First-principles data

ωB97X-D3(BJ) gives the exchange reaction W(CH3)6(g) + AlCl3(g) → W(CH3)5Cl(g) + Al(CH3)Cl2(g) a distance between the W and C atoms of the reacting bond in the first reactant of 2.13 Å, a Mayer bond order of the first reactant's reacting tungsten–carbon bond of 1.09, a Hirshfeld charge q_W in reactant 1 of 0.64 e, a reacting Al-Cl bond distance in reactant 2 of 2.07 Å, a Mayer bond order of the second reactant's reacting aluminum–chlorine bond of 1.27 and an Al Hirshfeld charge (reactant 2) of 0.54 e.